First-principles data

Ge1 Se1, sheet; PBE; ionization potential 4.5 eV
I4 Pb1 Sn1, sheet; PBE; ionization potential 6.1 eV
Br6 Cd1 Ge1, sheet; PBEsol; ionization potential 6.9 eV
ordered ZnSe0.75Te0.25, sheet; PBE (remark: doubtful); ionization potential 5.4 eV
AlS, sheet; LAK; ionization potential 5.6 eV
Bi1 Ge1 Sb1 Te4, sheet, biaxial strain ε∥ = +4.8%; r2SCAN+rVV10 (remark: doubtful); ionization potential 5.7 eV
Br1 Ge2 P1, sheet, biaxial strain ε∥ = +2.4%; LDA; ionization potential 5.9 eV
In1 Nb2 S4 Sc1 Se4, sheet, biaxial strain ε∥ = +2%; r2SCAN (remark: doubtful); ionization potential 5.8 eV
HfSeO, sheet, +2% biaxial strain in its plane; r2SCAN (remark: doubtful); ionization potential 4.0 eV
Ge1 S1 Se1, sheet, biaxial strain ε∥ = +1.5%; LDA (remark: doubtful); ionization potential 6.2 eV
As1 S1 Sb1 Te2, sheet, biaxial strain ε∥ = -1.5%; PBEsol (remark: doubtful); ionization potential 5.7 eV
Cl6 Lu1 Y1, sheet, biaxial strain ε∥ = +0.75%; r2SCAN; ionization potential 8.7 eV
Pt1 Se2, sheet, with the lattice vectors of HfSe2; HSE06@PBE; ionization potential 6.2 eV
Ag1 Cl1, sheet; PBE; ionization potential 6.8 eV
ordered Hf0.5Zr0.5S2, sheet, biaxial strain ε∥ = +6%; MS2; ionization potential 6.9 eV
ordered Bi2S1.5Se1.5, sheet; SCAN; ionization potential 6.3 eV
SnO, sheet; PBEsol; ionization potential 5.4 eV
Bi3 Cl3 Pt4 Tl2, sheet; PBE (remark: doubtful); ionization potential 5.0 eV
SnSe2, sheet, on the lattice of SnS2; rev-vdW-DF2; ionization potential 5.7 eV
Bi3SbTe6, sheet, -3% biaxial strain in its plane; PBEsol; ionization potential 4.9 eV
CaCdCl4, sheet; r2SCAN+D3(BJ); ionization potential 8.4 eV
Bi2 Ge1 Te4, sheet; HSE06@PBE (remark: doubtful); ionization potential 4.9 eV
Bi2S3, sheet, on the lattice of Bi2Se3; HSE06; ionization potential 7.0 eV
Hf1 S3, sheet, biaxial strain ε∥ = +2.4%; r2SCAN; ionization potential 6.3 eV